First-principles data

r2SCAN + Boltzmann transport with electron-phonon scattering gives NaCl-type LaS (remark: this method missed its lab check; without dispersion, so weakly bound layers or chains may lie too far apart) a resistivity due to electron-phonon scattering at 295 K of 17.4 micro-ohm cm and an electron mean free path at 295 K, ρλ/ρph of 6.55 nm. PBEsol + Boltzmann transport with electron-phonon scattering predicts that potarite (PdHg) (remark: the same calculation in r2SCAN missed its lab check) has an a-axis phonon-limited resistivity at 295 K of 4.67 micro-ohm cm, a phonon-limited electrical resistivity along c at 295 K of 2.51 micro-ohm cm, an electron-phonon resistivity ρe-ph at 295 K (inverse of the orientationally averaged conductivity) of 3.63 micro-ohm cm and an electron mean free path at 295 K, ρλ/ρph of 33.0 nm. r2SCAN+SOC + Boltzmann transport gives beta-WB (remark: the same calculation in r2SCAN missed its lab check) an a-axis phonon-limited resistivity at 295 K of 18.6 micro-ohm cm, a phonon-limited electrical resistivity along b at 295 K of 13.5 micro-ohm cm, a phonon-limited electrical resistivity along c at 295 K of 12.3 micro-ohm cm and a phonon-limited electrical resistivity at 295 K, averaged over directions of 14.3 micro-ohm cm. PBEsol + Boltzmann transport with electron-phonon scattering gives Heusler MgNi2In (Fm-3m) (remark: the same calculation in r2SCAN missed its lab check) a resistivity due to electron-phonon scattering at 295 K of 6.09 micro-ohm cm and an electron mean free path at 295 K, ρλ/ρph of 12.3 nm.